Calculated properties

We ran r2SCAN+rVV10 on a surface Ga atom (bonded to 3 N, and to O of the adsorbate; 0.1 Å above the adsorbate-free surface's top heavy atom) beside reacted EtOH (split into C2H5O (on Ga) and H (on N)) on bare GaN(10-10) (coverage 1.01 per nm²) (remark: other products may be lower) and found that its smallest bond length d(Ga–N) is 1.94 Å, its max. Ga-N bond distance is 1.96 Å and its Ga(surface)-O(adsorbate) bond distance is 1.81 Å.
We ran ωB97M-V//ωB97X-D3(BJ) on the reaction CHI$_{2}$⁺(g) → CHI(g) + I⁺(g) (remark: not checked against measurements; a ground state's spin is unsure) and found that its 0 K dissociation energy is 4.91 eV.
When bis(ethylbenzene)molybdenum adsorbed on a full inhibitor layer of (dimethylamino)trimethylsilane (bound by SiMe3(NMe2) + H* → SiC3H9* + C2H7N; 2.8 per nm²), less one molecule per cell, on amorphous SiO$_{2}$ surface with an OH density of 4.1 nm⁻² (cell footprint 1.45 nm², gas pressure set to 10 Pa) is calculated with transition-state theory on ωB97M-V//r2SCAN+rVV10 (remark: not checked against measurements; one patch of a glass that a learned potential made; the slab has a lower form; with estimated vibrations), the log10 of the equilibrium fractional coverage by the intact molecule at 250 °C, ignoring reactions is -5.9.
We ran B2GP-PLYP-D3(BJ)//ωB97X-D3(BJ) on the electron-induced dipolar dissociation of gaseous HfF(NH$_{3}$) into F⁻ and Hf(NH$_{3}$)⁺ (remark: not checked against measurements; spin-contaminated) and found that its thermodynamic threshold energy at 0 K is 9.15 eV.
We ran ωB97M-V//ωB97X-D3(BJ) on the gas-phase dissociation GaBr2⁻ → GaBr + Br⁻ (remark: not checked against measurements) and found that its 0 K dissociation energy is 1.36 eV.
We ran RPBE//rev-vdW-DF2 on an adlayer of NiCp on Ni-terminated δ-Ni2Si(100) (axes b < a < c) (periodic surface cell of 1.57 square nanometres) (remark: not checked against measurements) and found that its average formation energy per adsorbate with respect to solid Ni, CH$_{4}$ gas and H$_{2}$ gas, 5.7 adsorbates/nm² is 7.56 eV.
When gaseous Y(iPr-fmd)2⁻ (singlet, anion of: bis(N,N'-diisopropylformamidinato)yttrium) is calculated with ωB97X-D3(BJ) (remark: a ground state's spin is unsure; more diffuse functions might bind the anion more; the ion is at best metastable), the zero-point vibrational energy is 11.772 eV.
When polar orthorhombic (Pca21) Hf$_{0.5}$Zr$_{0.5}$O$_{2}$ with Ti on 12.5% of the cation sites (coherently strained (001) film, 0% biaxial, disorder represented by one Hf$_{14}$Zr$_{14}$Ti$_{4}$O$_{64}$ quasirandom cell, single ferroelectric domain, 1-axis long, 3-axis parallel to the fluorite-referenced polarization) is calculated with DFT (r2SCAN) (remark: not checked against measurements), the stiffness matrix element C11 is 249 GPa, the stiffness matrix element C22 is 373 GPa, the stiffness matrix element C33 is 370 GPa, the stiffness matrix element C23 is 109 GPa, the stiffness matrix element C13 is 52 GPa and the stiffness matrix element C12 is 85 GPa.
When Mg/O co-doped Al$_{0.67}$Sc$_{0.33}$N (2.08% Mg on metal sites, 2.08% O on anion sites) constrained to the flat-layered hexagonal geometry (σ = 0, single SQS configuration, Al$_{31}$Sc$_{16}$MgN$_{47}$O) is calculated with r2SCAN+rVV10, the average volume per cation is 21.86 Å3 and the axial ratio c/a is 1.248.
When gaseous HfCl(NMe2)3 (name: chlorotris(dimethylamido)hafnium) is calculated with B2GP-PLYP-D3(BJ)//ωB97X-D3(BJ) (remark: not checked against measurements), the vertical IP is 8.16 eV and the IE_ad is 7.43 eV.
We ran HSE06 on r2SCAN geometries on a Ga atom (bonded to 5 O at 1.83 to 2.06 Å) in a-InGaZnO$_{4}$ (low density, 5.53 g/cc) (defect-free, melt-quenched sample 6) (remark: such values missed their lab check; a learned potential made the glass) and found that its gallium-71 quadrupolar coupling C_Q is -17.2 MHz.
When the etch step *AlF3 + HCl(g) → *AlF3-Cl + H (on 1 O) (HCl splitting its H-Cl bond) on fluorinated α-Al2O3(0001), with 15.3 bridging F per nm² (1.37 nm² cell) is calculated with transition-state theory on ωB97M-V//r2SCAN+rVV10 (remark: not checked against measurements; a lower path may exist; a surface atom is also pulled from its site), the base-10 logarithm of the forward rate per unoccupied site in s⁻¹, from the gas at 1 Torr, 25 °C is -73.3, the base-10 logarithm of the forward rate per unoccupied site in s⁻¹, from the gas at 1 Torr, 250 °C is -40.6, the base-10 logarithm of the forward rate per unoccupied site in s⁻¹, from the gas at 1 Torr, 600 °C is -23.2 and the base-10 logarithm of the forward rate constant in s⁻¹ at 25 °C, with the adsorbed state as the initial state is -66.8.